DFT results

Q: What does the study of a defect (r2SCAN, against HSE06's band edges) give for substitutional Pd on the Cu site (PdCu) in Cu3PSe2S2 in Pmn21?
A: The defect formation energy at mid-gap under the most favorable growth conditions is 1.24 eV and the ΔHf of the defect at EF = E_VBM + Eg/2 on its energetically preferred site, in its most favorable growth limit is 1.24 eV.

Task: estimate the HSE06 result for Bi24TcAs7S48 in P1.
Answer: calculated band gap Eg 1.2 eV